Computed values

## Ca2Mg6Zn (space group C2/m, #12)
r²SCAN results
product of resistivity and electron mean free path along the least favourable axis: 20.0 ×10⁻¹⁶ Ω m²

## SrAu6Ge3 (space group R3, #146)
r²SCAN results
mean net atomic charge of Sr from Bader analysis: 1.48 e
mean net atomic charge of Au from Bader analysis: -0.48 e
mean net atomic charge of Ge from Bader analysis: 0.46 e

## Ca2Ru12P7 (space group P-6, #174)
r²SCAN results
distance between the nearest ruthenium and phosphorus atoms: 2.21 Å
distance between the nearest calcium and phosphorus atoms: 2.93 Å

## Sc2Pt4GaSi3 (space group P-4m2)
r²SCAN results
4p orbital population per Ga atom (occupied states): 2.4
mean energy of the filled gallium 4p states measured from the Fermi level: -4.34 eV
3p orbital population per Si atom (occupied states): 3.0
mean energy of the filled silicon 3p states measured from the Fermi level: -4.47 eV

## Ti5TaN6 (space group C2/m, #12)
r²SCAN results
remark: metallic, and in good metals electrons carry most of the heat
bulk-to-shear modulus ratio: 1.58
vl: 8.81 km s⁻¹
vt: 5.16 km s⁻¹
average sound speed v_avg: 5.72 km s⁻¹
θ_Debye: 799 K
theoretical minimum κL: 2.3 W/mK

## EuHAsO4 (space group P2/c, #13)
r²SCAN results
saturation magnetisation μ_0M_s: 0.94 T
spin polarization at the Fermi level: 91 %

## YPd3As2 (space group C2/m, #12)
r²SCAN results
cell volume per atom: 17.8 A^3/atom

## Y3Ru2Rh (space group Cmmm, #65)
r²SCAN results
hyperbolic window width: 0.00 eV
mean imaginary part of the interband dielectric function from 800 to 2500 nm: 19

## Nb14WFe (space group Cmmm)
r²SCAN results
mean net atomic charge of Nb from Bader analysis: 0.12 e
mean net atomic charge of W from Bader analysis: -1.00 e
mean net atomic charge of Fe from Bader analysis: -0.67 e

## Y2Ga2Sn (space group P4/mbm, #127)
r²SCAN results
DOS at EF: 0.32 per eV per atom

## Sr3LuIrO6 (space group R-3c)
r2SCAN shifted to the HSE06 gap results
refractive index for 589 nm light polarised normal to the c axis: 2.08
real part of the refractive index for E ∥ c at 589 nm: 2.24

## Ba3Bi2Se6 (space group C2/m, #12)
r2SCAN+rVV10 results
5p orbital population per Ba atom (occupied states): 6.0
centre of gravity of the occupied Ba 5p states with respect to the top of the valence band: -12.20 eV
6s orbital population per Bi atom (occupied states): 2.0
centre of gravity of the occupied Bi 6s states with respect to the top of the valence band: -10.07 eV
6p orbital population per Bi atom (occupied states): 2.3
4p orbital population per Se atom (occupied states): 5.0

## Sr3Cu3(PO4)4 (space group P21/c, #14)
r2SCAN+U results
calculated minimum direct band gap: 2.33 eV

## Cs2TlI5 (space group I4mm, #107)
r2SCAN+rVV10 results
energy separation between the two highest valence bands: 0.28 eV

## Y2MnRu3 (space group P63/mmc, #194)
r²SCAN results
Mn local moment: 3.65 Bohr magnetons
Ru local moment: -0.44 Bohr magnetons

## K2PaF7 (space group C2/c, #15)
r2SCAN shifted to the HSE06 gap + SOC results
long-wavelength limit of the optical refractive index n∞: 1.54
optical dielectric constant: 2.37
RI at 589 nm: 1.55
long-wavelength birefringence: 0.035
Δn at 589 nm: 0.037
V-number: 58